Computed values

Tl8C4Te2SeS (space group R3m), -1% biaxial strain in the (11-20) plane | PET-OMat-S+D3(BJ) (machine-learned potential) | volume 25 Å³ per atom